formula & method & result \\
\hline
a Σ3(112) grain boundary in Mo with C in hole 2, in a 3-fold cell & r2SCAN (on a learned potential's structure, coarse mesh) & E$_{seg}$ per defect -1.49 eV \\
a Σ11(113) grain boundary in Cu with S in hole 1 & PET-MAD (a learned potential) & E$_{seg}$ per defect 0.145 eV; specific grain-boundary energy 0.563 J/m²; GB excess volume 1.61 Å \\
a Σ3(111) grain boundary in Cu, second form, with O in hole 1, in a 10-fold cell & PET-MAD (a learned potential, grain ang: 18, relaxed ang: 12) & E$_{seg}$ per defect -0.262 eV; specific grain-boundary energy 0.00306 J/m²; GB excess volume 0.121 Å \\